First-principles data

PET-OMAD-S (machine-learned potential) predicts that KNaYScSe4 (space group P2/m) has a volume of 25.6 Å³ per atom. PBEsol gives Tl2BiOF5 (space group I4mm) (in the Cs2BiOF5 lattice) a lowest optical phonon at the zone centre (negative if imaginary) of -54.09 cm⁻¹. MACE-MPA-0+D3(BJ) (machine-learned potential) gives BiSbTe2I2 (space group Pm) (remark: without LO-TO splitting) a highest zone-center phonon of 170 cm⁻¹. vdW-DF2 predicts that Na3Sr3AsSb2 (space group P-62m) (at 6 GPa) has a lowest optical phonon at the zone centre (negative if imaginary) of 96.72 cm⁻¹. HSE06 gives Li2InGaSe4 (space group I-4) (on the lattice of Li2InGaS4) a mean distance to the nearest neighbour of 2.383 Å and a mean distance from the Se site to its 4 nearest neighbours of 2.408 Å. PET-OMAD-S (machine-learned potential) gives barium palladium gallium silicide (BaPdGaSi2) (space group I4mm) (remark: without LO-TO splitting) a highest zone-center phonon of 285 cm⁻¹. PET-OMat-S (machine-learned potential) predicts that HfTaCSb (space group P6_3mc) has an elastic constant C44 of 114.6 GPa, a Poisson's ratio (Hill average) of 0.296, a longitudinal speed of sound in a polycrystal of 4.638 km/s, a transverse speed of sound in a polycrystal of 2.497 km/s and an elastic Debye temperature of 324.9 K. SCAN+rVV10 gives intermetallic WRh (space group Pmma) a density of states within about 0.2 eV of the Fermi level of 0.715 states/eV per atom and a mean Fermi velocity of 5.141 10⁵ m/s.